Simulation summary

At the SevenNet-l3i5 (machine-learned potential) level, YSi$_{2}$VO$_{8}$ [I$\bar{4}$m2] shows an average volume per atom of 11.1 Å^3/atom.